DFT results

Within r2SCAN, GdMnFeO5 (100) in Pbam is found to have a surface energy of 1.17 J/m2.

ScPdZn (001) in Cmcm was studied in r2SCAN, where its surface energy equals 1.48 J/m2.

HgAs2 (110) in P43212 was studied in r2SCAN (remark: may be polar), where its surface energy equals 0.46 J/m2.

Within r2SCAN+rVV10, the (331) surface of In7AlSb8 in F-43m (remark: may be polar) is found to have a surface energy of 0.69 J/m2.

CrZrSbO6 (2-1-14) in P-31c was studied in r2SCAN+U, where its surface energy equals 1.51 J/m2.

KCu4S3 (001) in P4/mmm was studied in r2SCAN, where its surface energy equals 0.37 J/m2.

LuNiC2 (111) in Amm2 (spin-restricted) was studied in r2SCAN, where its surface energy equals 1.61 J/m2.

TiTa5W5B2 (115) in Amm2 was studied in r2SCAN, where its surface energy equals 3.34 J/m2.

Within r2SCAN+rVV10, TaOsAs (112) in Pnma is found to have a surface energy of 1.49 J/m2.

MgNiMnF6 (131) in P21/c was studied in r2SCAN+U, where its surface energy equals 0.73 J/m2.

Sr3Ta2O8 (11-3) in C2/c was studied in r2SCAN, where its surface energy equals 0.66 J/m2.

The (101) surface of NiP2 in Pnnm (no spin) was studied in r2SCAN, where its surface energy equals 0.93 J/m2.

Within r2SCAN+rVV10, half-Heusler ZrRuTe (331) (remark: may be polar) is found to have a surface energy of 1.82 J/m2.

The (11-21) surface of KGaAl2SnP4 in P63mc was studied in r2SCAN+rVV10 (remark: may be polar), where its surface energy equals 1.04 J/m2.

Within r2SCAN+rVV10, CsGaSb4 (001) in Pnma is found to have a surface energy of 0.53 J/m2.

Within r2SCAN, the (120) surface of La3Ga5O12 in Pm is found to have a surface energy of 1.14 J/m2.

Fe3Al7N10 (11-20) in R3m was studied in r2SCAN, where its surface energy equals 2.25 J/m2.

HfTaPt4 (011) in Amm2 was studied in r2SCAN, where its surface energy equals 1.99 J/m2.

Ba3Mg6Bi5Sb (01-16) in P-3m1 was studied in r2SCAN, where its surface energy equals 0.37 J/m2.

Within r2SCAN, Tl3PbNbO5 (010) in Cm is found to have a surface energy of 0.42 J/m2.

Within r2SCAN+rVV10, the (023) facet of CIPS (CuInP2S6) (remark: may be polar) is found to have a surface energy of 0.43 J/m2.

Sr3LaTi4N8 (001) in Cmm2 was studied in r2SCAN, where its surface energy equals 0.84 J/m2.

pyrite-type PtN2 (201) was studied in r2SCAN (remark: perhaps lowered by a distortion), where its surface energy equals 1.98 J/m2.

Ca2Cu9Au (20-21) in P-6m2 was studied in r2SCAN, where its surface energy equals 1.27 J/m2.